DFT results

crystal; system; functional; remark; result
isolated system of one neutral vanadium atom and one neutral bismuth atom; lowest electronic state found, spin-unrestricted; scalar-relativistic r2SCAN; -; "N↑ − N↓ at 1.4 Å separation 4; N↑ − N↓ at 1.5 Å separation 4; N↑ − N↓ at 1.6 Å separation 4; N↑ − N↓ at 1.8 Å separation 4"
amorphous oxide with a metal composition of In:Ga:Zn = 5:1:3; "O atom (bonded to 2 In, 1 Ga and 1 Zn; 3.31 Å from the defect) at an O vacancy holding two H (charge 0; as two H on metals; the missing O was bonded to 3 In and 1 Ga; nearest metals Ga at 1.9 Å, In at 2.3 Å, In at 2.3 Å, In at 2.4 Å and In at 3.5 Å)"; DFT (r2SCAN); "not checked against measurements; a learned potential made the glass; with the core hole its sign may differ"; "O 1s binding energy shift without final-state effects, relative to the O average in the defect-free film 0.01 eV; initial-state oxygen 1s core-electron binding energy minus that of the same atom without the defect 0.03 eV"
H-terminated Si(001)-(2×1) except at the reaction site; "reaction SiH2Cl* + H* → SiH2* + HCl(g) (elimination from an adsorbed fragment; the group's Cl leaves with the other site's H, and its Si atom bonds to that site) at the two atoms of one dimer (Si-SiH2Cl and Si-H), 2.36 nm² cell"; transition-state theory on r2SCAN+rVV10; not checked against measurements; "log10 of the rate constant in s⁻¹ from the start of the path at 400 °C -5.8; log10 of the rate constant in s⁻¹ from the start of the path at 600 °C -1.5; log10 of the rate constant in s⁻¹ from the start of the path at 800 °C 1.2; log10 of the rate constant in s⁻¹ from the start of the path at 1000 °C 3.1"
bare Ru(0001); "reaction Hf(NMe2)4 → C8H23HfN4* + H* (by C-H scission; Hf(NMe2)4 = tetrakis(dimethylamido)hafnium) at a full inhibitor layer of acetic acid (bound by AcOH → C2H3O2* + ½ H2; 7.6 per nm²), 1.57 nm² cell, gas at 10 Pa"; transition-state theory on rev-vdW-DF2//r2SCAN+rVV10; "not checked against measurements; a higher saddle may lie on the way; a product has no bond to the surface, and might desorb; assumes that the H is carried off; the inhibitors move aside, over an unknown barrier; with estimated vibrations"; "log10 of the site-normalised net rate (s⁻¹) at 150 °C, parallel reactions not considered -35.1; log10 of the site-normalised net rate (s⁻¹) at 250 °C, parallel reactions not considered -29.7; log10 of the site-normalised net rate (s⁻¹) at 350 °C, parallel reactions not considered -26.0"
breakup of the free Ni(PF3)3⁻ ion into separated Ni(PF3)2 and PF3⁻ fragments; -; ωB97M-V//ωB97X-D3(BJ); not checked against measurements; ΔE_diss(0 K) 3.44 eV
amorphous oxide with a metal composition of In:Ga:Zn = 1:4:1; "Ga atom (bonded to 4 O; 2.67 Å from the defect) at interstitial H (charge -1; as H on metal; nearest metals Ga at 1.6 Å, Zn at 2.5 Å, Ga at 2.7 Å, In at 2.9 Å and In at 3.3 Å)"; DFT (r2SCAN); "not checked against measurements; a learned potential made the glass; usually not the lowest form at this charge; without the cell's charged background, about 0.2 eV higher per unit of positive charge; with the core hole its sign may differ"; "Ga 1s binding energy shift without final-state effects, relative to the Ga average in the defect-free film 0.03 eV; initial-state gallium 1s core-electron binding energy minus that of the same atom without the defect -0.22 eV"
the aqueous cleavage of the Ga-P bond of Ga(OH)2(H2O)-PH2 (a cluster model of GaP) by OH⁻; no further explicit waters, etchant at 1 mol/L, hydrolysis; r2SCAN-D4/SMD//B3LYP-D4; "this method missed its lab check; includes the metal's uptake of water; the metal may hold too few waters; with so few waters the separated reactants lie too high, so the etchant seems too reactive"; "ΔG of the reactant complex vs. separated reactants (25 °C) -102.8 kJ mol⁻¹; ΔG(separated reactants → TS, 25 °C) for concerted Ga–O formation, Ga–P cleavage and H transfer -8.7 kJ mol⁻¹; relative free energy of the product complex (PC) at 25 °C, with the sum of the isolated reactants set to zero -108.9 kJ mol⁻¹"
wurtzite Zn0.67Mg0.33O:Zr with 4.17% cation-site substitution and 4.17% of cation sites vacant for charge compensation; stress-free, one quasi-random Zn28Mg16Zr2O48 cell; DFT (PBEsol); not checked against measurements; "a-axis lattice parameter 3.294 Å; lattice parameter c 5.031 Å"
elementary step AlF2I* + * → AlF2* + I* on Al3Ta(110) with Al termination; -; r2SCAN+rVV10//rev-vdW-DF2; the same calculation in rev-vdW-DF2 missed its lab check; "activation energy from the adsorbed reactant 0.66 eV; transition-state level on the energy profile, with the gas-phase reactant as zero -2.13 eV"
reaction between neutral NH2OH and the [Cu(NH2OH)(H2O)3]⁺ cation in water that yields [Cu(NH2OH)2]⁺ and releases 3 H2O; ligand, in any protonation state: hydroxylamine; PBE0-D3(BJ)/SMD//B3LYP-D4 with 12 explicit outer waters; "the same calculation in ωB97M-V/SMD missed its lab check; the method's mean absolute error on like measurements is 2.2 log units"; log10 K_assoc at T = 25 °C 3.6
disordered RuO2 layer on Ru(0001), with 3.8 OH per nm² (a model of ruthenium's native oxide); "reaction [C4H9S]* + Ru(tmm)(CO)3 → [C4H9S]Ru(tmm)(CO)2* + CO (Ru(tmm)(CO)3 = tricarbonyl(trimethylenemethane)ruthenium) at a full inhibitor layer of butanethiol (bound by BuSH + OH* → C4H9S* + H2O; 3.8 per nm²), less one molecule per cell,, 1.57 nm² cell, gas at 10 Pa"; transition-state theory on optB88-vdW//r2SCAN+rVV10; "not checked against measurements; an unconfirmed saddle; its electronic state is in doubt; one patch of a glass that a learned potential made; the reference layer relaxed to a lower form; with estimated vibrations"; "Arrhenius activation energy referenced to the adsorbed state at 250 °C 1.86 eV; log10 of the first-order rate constant for reaction of the adsorbed species, in s⁻¹, at 250 °C -5.5; log10 of the rate constant of the reverse reaction in s⁻¹ at 250 °C 5.4; log10 of the reaction probability per impingement at T = 250 °C -17.1"
amorphous InGaZnO4 of low density (4.75 g/cm³); "Ga atom (neighbours O at 1.83, 1.92, 1.92 and 2.06 Å; H at 1.71 Å; nearest metal Zn at 2.89 Å; 1.71 Å from the defect) at interstitial H (charge -1; as H on metal; nearest metals Ga at 1.7 Å, In at 2.0 Å, In at 2.4 Å, In at 3.2 Å and Ga at 3.4 Å)"; HSE06 ΔSCF on r2SCAN geometries; "not checked against measurements; a learned potential made the glass; usually not the lowest form at this charge; without the cell's charged background, about 0.2 eV higher per unit of positive charge"; core-electron binding energy shift ΔCEBE of Ga 2p from the Ga mean in the defect-free film -0.32 eV